Simulation summary

MgNiO2 [Pmmm], -3% uniaxial strain along [001] by rigid-ion Morse (force field) -> atomic volume 9.2 Å³/atom
YCuIn5 [P4/mmm] by DFT-PBEsol -> atomic volume 22.5 Å³/atom
CuTaGe [I4/mmm] by DFT-PBEsol -> B0 193 GPa
InGaAlP3 [P63mc] by DFT-PBEsol (remark: doubtful: two programs disagree under PBEsol) -> formation energy per atom -0.36 eV per atom
Y2LuCd3 [P-3m1] by PET-OMat-S (machine-learned potential) -> formation energy per atom -0.35 eV per atom
Sr2PbGeO4 [Pmm2] by LC-ωPBE (remark: doubtful: it includes the strain energy of another functional's geometry) -> mixing enthalpy with respect to Pmmn SrGeO2 and Pmmn SrPbO2 -0.997 meV atom⁻¹
lead tetrachloride [I-42m], at 4.5 GPa by HSE06+D3 -> unit-cell edge length a 4.961 angstrom, lattice parameter c 10.23 angstrom, mass per unit volume 4.602 g/cm^3, mean nearest-neighbour distance 2.359 angstrom, shortest Cl nearest-neighbour distance 2.359 angstrom, longest Cl bond length in the first coordination shell 2.359 angstrom
Hf2ZrVN4 [P4mm] by DFT-PBEsol (remark: not the ground state) -> B0 261 GPa